Calculated properties

When Mg₂Nb₂O₈Sr (R3m, No. 160) is calculated with r2SCAN, the E_form is -2.83 eV atom⁻¹. When BaGeK₂SSe₃ (P1, No. 1) is calculated with PBEsol, the E_form is -1.16 eV atom⁻¹. When CdPb₄Te₅ (Immm, No. 71) is calculated with r2SCAN, the E_form is -0.48 eV atom⁻¹. We ran HSE06 on CrPt₆W (Pmm2, No. 25) (remark: doubtful: it includes the strain energy of another functional's geometry) and found that its E_form is -0.32 eV atom⁻¹. We ran SevenNet-l3i5 (machine-learned potential) on Hg₃Te₇Zn₄ (Cm, No. 8) and found that its E_form is -0.34 eV atom⁻¹. We ran LDA on ordered Ba₃As₁.₅P₀.₅ (Cm, No. 8) (remark: doubtful: it includes the strain energy of another functional's geometry) and found that its E_form is -1.16 eV atom⁻¹. When BrCu₃Se₃Te (R3m, No. 160) is calculated with r2SCAN, the E_form is -0.22 eV atom⁻¹. When Ba₃O₉ScSn₂ (P-3m1, No. 164) is calculated with TM (remark: doubtful: it includes the strain energy of another functional's geometry), the E_form is -2.63 eV atom⁻¹. When BaSn (P4/mmm, No. 123) is calculated with RPA@r2SCAN, the E_form is -0.64 eV atom⁻¹. When Li₃Sn (Fm-3m, No. 225) is calculated with TM, the E_form is -0.41 eV atom⁻¹. When CoNi (Pm-3m) is calculated with r2SCAN, the E_form is 0.12 eV atom⁻¹. When Au₄Ga₃La (P4/mmm, No. 123) is calculated with PET-OMAD-S (machine-learned potential), the E_form is -0.46 eV atom⁻¹. We ran r2SCAN on Se₃Sn₂Sr (Immm, No. 71) and found that its E_form is -1.04 eV atom⁻¹. When Fe5Co2Pt (I-4m2) is calculated with r2SCAN (remark: doubtful: it includes the strain energy of another functional's geometry), the E_form is -0.11 eV atom⁻¹. In the lab, F3La (P-3c1) shows a formation enthalpy of -1699.5 kJ/mol, or -4.4036 eV/atom (298 K). We ran PBEsol on F₃La (P6₃/mmc, No. 194) and found that its E_form is -4.16 eV atom⁻¹. When Au₃La₄Li (Pmm2, No. 25) is calculated with r2SCAN, the E_form is -0.64 eV atom⁻¹. When Ag₂SnTl₃Zr₂ (Fmmm, No. 69) is calculated with rMS-RPBEl (remark: doubtful: it includes the strain energy of another functional's geometry), the E_form is -0.15 eV atom⁻¹. We ran BLYP on IrRu₄V₅ (P4/mmm, No. 123) (remark: doubtful: it includes the strain energy of another functional's geometry) and found that its E_form is -0.24 eV atom⁻¹. We ran MS-PBEl on Au₃Mg₄Sn (R-3m, No. 166) and found that its E_form is -0.52 eV atom⁻¹. When Ti4Ru2NiAl9 (P4mm) is calculated with r2SCAN, the E_form is -0.47 eV atom⁻¹. We ran HSE06 on ordered Sn₀.₄Ge₀.₆Se₀.₄Te₀.₆ (Imm2, No. 44) and found that its E_form is -0.16 eV atom⁻¹. When O₃Sr₂Y (P-3m1, No. 164) (ordered, space group P3m1, 17% unlike pairs) is calculated with r2SCAN, the E_form is -2.98 eV atom⁻¹. When Sr3Fe2SnO9 (P-3m1) is calculated with HSE06 (remark: doubtful: it includes the strain energy of another functional's geometry), the E_form is -2.08 eV atom⁻¹. We ran MACE-MPA-0 (machine-learned potential) on NbNi₅ (C2/m, No. 12) and found that its E_form is -0.18 eV atom⁻¹. When CoReTi₄ (Cmmm, No. 65) is calculated with RPA@r2SCAN, the E_form is -0.25 eV atom⁻¹. We ran r2SCAN on ordered In₀.₂₅Al₀.₅Ga₀.₂₅As₀.₅Sb₀.₅ (Cm, No. 8) and found that its E_form is -0.34 eV atom⁻¹. When CoCuSb3 (P63mc) is calculated with SCAN+rVV10 (remark: doubtful: it includes the strain energy of another functional's geometry), the E_form is 0.08 eV atom⁻¹. We ran MACE-MPA-0 (machine-learned potential) on BiGeLaN₂O₂ (P3m1, No. 156) and found that its E_form is -1.05 eV atom⁻¹. We ran vdW-DF on AlAs₄Ga₆P₃ (Imm2, No. 44) (remark: doubtful: it includes the strain energy of another functional's geometry) and found that its E_form is -0.38 eV atom⁻¹. When InNiSb (F-43m) is calculated with SevenNet-0 (machine-learned potential), the E_form is -0.20 eV atom⁻¹. We ran PBEsol on As₅Cu₄U₂ (I4/mmm, No. 139) and found that its E_form is -0.34 eV atom⁻¹. We ran PBEsol on Al₃O (P6₃22, No. 182) and found that its E_form is -0.64 eV atom⁻¹.